Calculated properties

PET-OMAD-S (machine-learned potential) predicts that neutral antisite gold on the tin sublattice (Au_Sn) in Au₂In₃Sn (R3m, No. 160) (24-atom simulation cell, with respect to the elemental phases) has a defect formation enthalpy ΔHf of 0.29 eV.

PBE predicts that a neutral Cl vacancy in BaHfCCl (R3m) (28-atom cell, from the pure elements) has a defect formation enthalpy ΔHf of 3.82 eV.

PET-MAD-S 1.6 (machine-learned potential) predicts that a neutral Cu vacancy in Be4CuCd (F-43m) (24-atom cell, from the pure elements) has a defect formation enthalpy ΔHf of 1.02 eV.

PBEsol gives a neutral nitrogen vacancy (V_N) (next to 2 Hf, 3 Ti and 1 Zr) in HfZrTi₂N₄ (I4̄m2, No. 119) (32-atom simulation cell, with respect to the elemental phases) (remark: doubtful: it includes the strain energy of another functional's geometry) a defect formation enthalpy ΔHf of 3.77 eV.